1. HfAs$_2$S$_2$ in R$\bar{3}$m: r2SCAN+rVV10 energy above competing phases 7 meV/atom
2. Ga$_3$OCl$_5$ in P$\bar{1}$: r2SCAN+rVV10 energy above competing phases 39 meV/atom
3. ordered K$_2$AgIn$_{0.25}$Al$_{0.75}$As$_2$ in P222: r2SCAN+rVV10 energy above competing phases 18 meV/atom
4. YMg$_9$ in P$\bar{6}$m2: DFT (r2SCAN) energy above competing phases 67 meV/atom
5. PtAg$_2$H$_2$ in Cmcm: r2SCAN+D4 energy above competing phases 43 meV/atom, states at Fermi level 0.15 per eV per atom
6. CuSi2O5 in Pnma: hybrid DFT (HSE06) energy above competing phases 8 meV/atom
7. AlAsO$_4$ in I4$_1$md: DFT (r2SCAN) energy above competing phases 22 meV/atom
8. ordered K$_{1.5}$Na$_{1.5}$Ni$_2$O$_4$ in P1: r2SCAN+U energy above competing phases 33 meV/atom
9. Tl$_4$AgGaTe$_4$ in P$\bar{4}$2m: DFT (r2SCAN) energy above competing phases 44 meV/atom
10. TiV$_2$O$_7$ in R$\bar{3}$: r2SCAN+U+rVV10 energy above competing phases 10 meV/atom
11. ZrTi2 in C2/m: DFT (r2SCAN) energy above competing phases 59 meV/atom, states at Fermi level 1.02 per eV per atom
12. TiW3P4 in P-6m2: DFT (r2SCAN) energy above competing phases -21 meV/atom, states at Fermi level 0.32 per eV per atom
13. Ta$_5$Nb$_4$Ni$_{28}$ in C2/m: DFT (r2SCAN) energy above competing phases 9 meV/atom, states at Fermi level 0.42 per eV per atom
14. CaY$_4$ReIr$_2$AlH$_{24}$ in R3m: DFT (r2SCAN) energy above competing phases 14 meV/atom, cohesive energy 3.57 eV/atom
15. Gd$_3$Au$_5$O$_{12}$ in P$\bar{1}$: DFT (r2SCAN) energy above competing phases 2 meV/atom
16. TiTa14V3C9 in P3: DFT (r2SCAN) (remark: with spin-orbit coupling) energy above competing phases 41 meV/atom
17. Sn$_3$W$_2$O$_9$ in P6$_3$/m: DFT (r2SCAN) (remark: with spin-orbit coupling) energy above competing phases 73 meV/atom
18. HgHf$_3$Te$_6$ in R3m: r2SCAN+rVV10 (remark: with spin-orbit coupling) energy above competing phases 31 meV/atom
19. Cu$_2$Nb$_4$O$_{11}$ in P2$_1$: r2SCAN+U energy above competing phases 35 meV/atom
20. CuZnFe2S4 in I-42m: DFT (r2SCAN) energy above competing phases 48 meV/atom, states at Fermi level 0.63 per eV per atom
21. ScB$_{12}$ in I$\bar{4}$2m: DFT (r2SCAN) energy above competing phases -20 meV/atom, states at Fermi level 0.09 per eV per atom
22. BeGaBO$_4$ in I$\bar{4}$: DFT (r2SCAN) energy above competing phases 23 meV/atom
23. Pd$_2$H$_3$ in R$\bar{3}$c: DFT (r2SCAN) energy above competing phases 90 meV/atom, states at Fermi level 0.18 per eV per atom
24. Sc$_4$N$_3$ in C2/m: DFT (r2SCAN) energy above competing phases 11 meV/atom
25. LaRhSi in P2$_1$3: DFT (r2SCAN) energy above competing phases -34 meV/atom, states at Fermi level 0.31 per eV per atom
26. ZrSnO4 in Pmn21: DFT (r2SCAN) energy above competing phases 35 meV/atom
27. LiLaSnBi in P4/nmm: r2SCAN+rVV10 energy above competing phases 75 meV/atom, states at Fermi level 0.50 per eV per atom
28. GaCrF$_6$ in P312: r2SCAN+U energy above competing phases 24 meV/atom
29. NaCu$_3$Re$_6$Te$_3$S$_8$ in R$\bar{3}$c: DFT (r2SCAN) energy above competing phases 71 meV/atom
30. BeZn$_3$Al$_4$Sb$_4$Te$_4$ in Pm: r2SCAN+rVV10 energy above competing phases 38 meV/atom, cohesive energy 3.16 eV/atom
31. TaCoNiB2 in I-4m2: DFT (r2SCAN) energy above competing phases 12 meV/atom, states at Fermi level 0.38 per eV per atom
32. Mo$_5$P$_4$Te$_2$ in R3m: r2SCAN+D4 energy above competing phases 43 meV/atom, states at Fermi level 0.33 per eV per atom